| Formula | System | Method | Smallest interatomic distance between non-bonded adsorbate S and surface H atoms [angstrom] | Largest adsorption-induced change in S-H bond length [angstrom] |
|---|---|---|---|---|
| H2S adsorbed on β-Si3N4(0001) bearing 6.0 Si–H bonds and 6.0 NH groups per nm² | coverage 0.67 per nm², intact | r2SCAN+rVV10 | 2.74 | 0.001 |